First-principles data

transition-state theory on optB88-vdW//r²SCAN+rVV10 (no better than guessing on published processes) run on OH-terminated Cu2O(100) (5.6 bridging groups per nm², a model for native Cu oxide) relative to OH-terminated amorphous SiO2 (4.1 groups per nm²), initial uptake of pentakis(dimethylamido)tantalum with no inhibitor, precursor pressure at the surface 10 Pa (remark: r2SCAN+rVV10 missed its lab check on sticking probabilities; first steps on ideal surfaces, not a film's selectivity; one patch of a glass that a learned potential made; the slab has a lower form; this approach missed its lab check on selectivity) finished: log10 of the uptake rate ratio, surface-oxidized Cu versus SiO2, 150 °C = 0.0, log10 of the uptake rate ratio, surface-oxidized Cu versus SiO2, 250 °C = -0.1, log10 of the uptake rate ratio, surface-oxidized Cu versus SiO2, 350 °C = -0.9